Simulation summary

β-Si3N4 (P63/m), vacancy-germanium pair (v_Si–Ge_Si), charge -1, spin 1/2, about C1 symmetry, nucleus: N with 1 N at 1.48 Å, 1 Si at 1.76 Å and 1 Ge at 1.80 Å, part of the defect, 4.04 Å from the atom with the most spin | r2SCAN on HSE06 geometries (remark: the sign means little, as η is near 1) | e²Qq/h (¹⁴N): -6.90 MHz
MgO (Fm-3m), N on O's site, charge +2, spin 1/2, about C2v symmetry, nucleus: N with 1 O at 1.46 Å and 4 Mg at 1.98 to 2.33 Å, part of the defect and with the most spin | r2SCAN on HSE06 geometries (remark: this charge is never the stable one) | e²Qq/h (¹⁴N): -8.81 MHz | Voronoi spin population of the atom: 0.703 electrons
monoclinic HfO2 (P21/c), N on O's site next to N on O's site, charge +2, spin 1, on the O site with 3 Hf at a mean 2.08 Å and the O site with 3 Hf at a mean 2.08 Å, about C1 symmetry, nucleus: N with 1 N at 1.27 Å and 3 Hf at 2.26 to 2.35 Å, part of the defect, 1.27 Å from the atom with the most spin | r2SCAN on HSE06 geometries | e²Qq/h (¹⁴N): -1.70 MHz | Voronoi spin population of the atom: 0.733 electrons
wurtzite GaN (P63mc), interstitial Fe, charge +2, spin 2, about Cs symmetry, nucleus: N with 1 Fe at 1.93 Å and 4 Ga at 1.99 to 2.20 Å, 1.93 Å from the atom with the most spin | r2SCAN on HSE06 geometries | e²Qq/h (¹⁴N): -0.25 MHz | Voronoi spin population of the atom: 0.209 electrons
Al1 N1, nitrogen-on-aluminum antisite (N_Al), charge -3, spin 1/2, about C1 symmetry, nucleus: N with 1 N at 1.34 Å and 2 Al at 1.79 to 1.97 Å, part of the defect and with the most spin | r2SCAN on HSE06 geometries | e²Qq/h (¹⁴N): -4.50 MHz | Voronoi spin population of the atom: 0.436 electrons
3C-SiC (F-43m), vacancy-nitrogen pair (v_Si–N_C), 3C polytype, charge 0, spin 3/2, about C3v symmetry, nucleus: N with 3 Si at 1.78 Å, part of the defect, 3.45 Å from the atom with the most spin | r2SCAN on HSE06 geometries (remark: a state with opposed spins is lower; not HSE06's ground state) | e²Qq/h (¹⁴N): -2.08 MHz | Voronoi spin population of the atom: 0.070 electrons
O1 Zn1, hydrogen-nitrogen pair (H_i–N_O), charge +1, spin 1/2, about Cs symmetry, nucleus: N with 1 H at 1.03 Å and 3 Zn at 1.98 to 2.30 Å, part of the defect and with the most spin | hybrid DFT (HSE06) (remark: the sign means little, as η is near 1) | e²Qq/h (¹⁴N): 4.78 MHz | η: 0.97
BN (F-43m), C on B's site, charge 0, spin 1/2, about C3v symmetry, nucleus: N with 4 B at 1.55 to 1.56 Å, 3.75 Å from the atom with the most spin, mean of 3 alike | r2SCAN on HSE06 geometries (remark: this charge is never the stable one) | e²Qq/h (¹⁴N): 0.06 MHz | Voronoi spin population of the atom: 0.006 electrons
sinoite (Si2N2O), missing silicon atom (v_Si), charge +1, spin 1/2, about C1 symmetry, nucleus: N with 3 Si at 1.72 Å, 2.77 Å from the atom with the most spin | r2SCAN on HSE06 geometries (remark: the state is in doubt) | e²Qq/h (¹⁴N): -1.87 MHz | Voronoi spin population of the atom: 0.017 electrons
monoclinic Ga2O3, nitrogen interstitial defect (N_i), charge 0, spin 1/2, about C1 symmetry, nucleus: N with 1 O at 1.32 Å and 2 Ga at 1.89 to 1.94 Å, part of the defect and with the most spin | r2SCAN on HSE06 geometries | e²Qq/h (¹⁴N): -4.21 MHz | Voronoi spin population of the atom: 0.664 electrons
Si, nitrogen-gold pair (N_Si–Au_Si), charge 0, spin 1, about C3v symmetry, nucleus: N with 3 Si at 1.85 Å, part of the defect, 2.97 Å from the atom with the most spin | r2SCAN on HSE06 geometries (remark: the ground state is unsure) | e²Qq/h (¹⁴N): -3.01 MHz | Voronoi spin population of the atom: 0.015 electrons
Ga1 In1 O4 Zn1 (P2/m), zinc-nitrogen pair (Zn_Ga–N_O), Ga and Zn ordered in rows, charge +1, spin 1/2, on the O site with 2 Ga and 2 Zn at a mean 1.99 Å, about Cs symmetry, nucleus: N with 1 O at 1.35 Å, 1 Ga at 1.88 Å and 2 Zn at 2.18 to 2.20 Å, part of the defect and with the most spin | r2SCAN on HSE06 geometries (remark: this charge is never the stable one) | e²Qq/h (¹⁴N): -4.97 MHz | Voronoi spin population of the atom: 0.524 electrons